TiSiC2 [R3m] (-0.8% uniaxial strain along [0001]) was studied in HSE06+D3(BJ), where its calculated energy gap equals 2.08 eV.
ordered In<sub>0.75</sub>Ga<sub>0.25</sub>P<sub>0.25</sub>Sb<sub>0.75</sub> [Pmm2] was studied in WC (remark: doubtful: it includes the strain energy of another functional's geometry), where its ΔE<sub>f</sub> equals -0.06 eV/atom.
TaW<sub>4</sub> [C2/m] was studied in GGA-PBEsol, where its near-Fermi-level density of states (DOS, window half-width ≈ 0.2 eV) equals 0.376 states/eV per atom.
Within GGA-PBEsol, Ba3ZrTi2Se9 [P4mm] is found to have a ΔE<sub>f</sub> of -1.50 eV/atom.
Mn<sub>2</sub>FePtZn<sub>4</sub> [Pmmm] (-1% axial strain in the [100] direction) was studied in PET-OMat-S (machine-learned potential), where its E<sub>strain</sub> equals 0.668 meV atom⁻¹ and its uniaxial stress (+ tensile, − compressive) equals -1.564 GPa.
CrBr<sub>2</sub> [C2/m] (external pressure of 3 GPa) was studied in rVV10 (remark: not the ground state), where its lowest zone-centre optic mode frequency (negative when imaginary) equals 81.47 cm⁻¹.
Within GGA-PBE, GeC [P-6m2] (remark: doubtful) is found to have a near-Fermi-level density of states (DOS, window half-width ≈ 0.2 eV) of 0.392 states/eV per atom.
Within GGA-PBEsol, Fe<sub>3</sub>CoPd<sub>4</sub>Ni<sub>4</sub> [Pmm2] (-1.6% biaxial strain parallel to (001)) is found to have a near-Fermi-level density of states (DOS, window half-width ≈ 0.4 eV) of 0.829 states/eV per atom, a spin polarization near the Fermi level of -57.03 %, a largest on-site spin moment of 3.063 Bohr magnetons, an E<sub>strain</sub> of 6.142 meV atom⁻¹ and an average in-plane stress (tensile positive) of -5.308 GPa.